Computed values

RPBE//r2SCAN+rVV10 gives the reaction Zr(C2H5)2* + F* + C2H6(g) → Zr(C2H5)3* + HF(g) at a top Zr atom (originally bonded to 6 F) on β-ZrF4(-111) (1.80 nm² cell) (remark: not checked against measurements) a reaction energy of the ligand uptake step of 2.58 eV.
rev-vdW-DF2//r2SCAN+rVV10 predicts that the reaction AlCl* + F* + SiCl4(g) → AlCl2* + SiFCl3(g) at a top Al atom (originally bonded to 6 F) on α-AlF3(01-12) at its sixfold site (1.92 nm² cell) (remark: not checked against measurements; a state may be metastable) has a reaction energy of the ligand uptake step of 0.39 eV.
r2SCAN+rVV10 gives the reaction Zr* + F* + NH3(g) → Zr(NH2)* + HF(g) at a top Zr atom (originally bonded to 6 F; already out on the surface, 6.4 Å from its lattice site) on surface-fluorinated monoclinic ZrO2(-111) (F coverage: 18.0 atoms/nm²) (for a reconstructed variant of the surface, lateral cell area 1.33 nm²) (remark: not checked against measurements; includes a rearrangement of the surface; the surface has many rebuilt forms, and lower ones may exist; the surface is metastable, as it has a lower form) a reaction energy of the ligand uptake step of 0.76 eV.
ωB97M-V//r2SCAN+rVV10 gives the reaction GaI2* + F* + SiI4(g) → GaI3* + SiFI3(g) at the added Ga atom (originally bonded to 6 F) on GaF3(01-12) surface with one added formula unit of GaF3 (cell area 2.01 nm²) (remark: not checked against measurements; a state may be metastable) a reaction energy of the ligand uptake step of -0.53 eV.